Task: estimate the DFT-r2SCAN result for La2Zr2O7 in Fd-3m (-1% biaxial strain in the (001) plane).
Answer: energy relative to the unstrained cell 2.752 meV/atom and mean in-plane stress, positive in tension -3.105 GPa

Q: What does DFT-PBEsol give for Rb2Cu2TiS4 in P42/mcm (+0.5% biaxial strain in the (001) plane)?
A: The energy relative to the unstrained cell is 0.207 meV/atom and the mean in-plane stress, positive in tension is 0.430 GPa.

Task: estimate the DFT-PBEsol result for enargite-type copper selenophosphate ((001) biaxial strain, ε = -1%).
Answer: energy relative to the unstrained cell 1.869 meV/atom and mean in-plane stress, positive in tension -1.436 GPa

Q: What does SevenNet-l3i5 (machine-learned potential) give for Mg₆Te₅Se in C2/m (shear strain of +3.6% between the [001] and [010] directions)?
A: The energy relative to the unstrained cell is 2.801 meV/atom and the shear stress is 0.970 GPa.